Simulation summary

According to PBEsol, a SrLaCuSe3(010) slab (#11) (4.1 Å film) has a surface energy γ of 0.57 J m-2. According to PBEsol, an Au2Cu(010) slab (#62) (8.0 Å film) has a surface energy γ of 1.30 J m-2. According to PET-OMat-S (machine-learned potential), a Sr4Te3(11-20) slab (#166) (11.5 Å film) has a surface energy γ of 0.43 J m-2. At the r²SCAN level, the (100) surface of ScNbCo2Sb2 (Pmn21) (10.5 Å film) shows a surface energy γ of 1.84 J m-2. At the PBEsol level, a TiV3(101) slab (#129) (8.7 Å film) shows a surface energy γ of 2.59 J m-2. According to r²SCAN, an Ag2GeSTe2(100) slab (#36) (13.0 Å film) has a surface energy γ of 0.11 J m-2. According to LDA, a LaPdNiSb2(100) slab (#129) (4.6 Å film) (remark: doubtful: it includes the strain energy of another functional's geometry) has a surface energy γ of 0.97 J m-2. At the PBEsol level, a Li2SiO3(110) slab (#36) (14.0 Å film) shows a surface energy γ of 0.98 J m-2. According to HSE06, a RhNiCu2(11-20) slab (#166) (6.4 Å film) (remark: doubtful: it includes the strain energy of another functional's geometry) has a surface energy γ of 1.73 J m-2. According to PBEsol, a KAsF6(010) slab (#12) (11.5 Å film) has a surface energy γ of 0.06 J m-2. At the r²SCAN level, a Sr2P(11-20) slab (#166) (4.5 Å film) shows a surface energy γ of 0.58 J m-2. According to r2SCAN+D4, a CsRbAuP(010) slab (#40) (7.6 Å film) has a surface energy γ of 0.41 J m-2.